DFT results

Crystal & Space group & Method & Ratio of bulk to shear moduli (K/G) & Longitudinal sound velocity [km/s] & Shear sound velocity [km/s] & v$_m$ [km/s] & Characteristic Debye temperature Θ [K] & Minimum phonon thermal conductivity [W/(m·K)] \\
\hline
CaSmCuO$_3$Cl & P4/nmm & r2SCAN meta-GGA & 1.68 & 5.19 & 2.99 & 3.32 & 405 & 1.0 \\